First-principles data

Formula & Case & Functional & Remark & Energy gain per atom on clustering of isolated adatoms (positive if clustering is favorable) [eV] & Energy to remove one atom from the cluster as an isolated adatom [eV] \\
\hline
2-atom aluminum cluster adsorbed on the α-cristobalite SiO$_2$(101) surface bearing 2.4 trimethylsiloxy and 2.4 OH groups per nm² & lowest-lying isomer found, unreacted with the support & HSE06+D3(BJ)//r2SCAN+rVV10 & the same calculation in r2SCAN+rVV10 missed its lab check; may include a change of the surface itself; an atom lies within the surface; includes the cost of raising sunken adatoms to the surface & 0.26 & 0.52 \\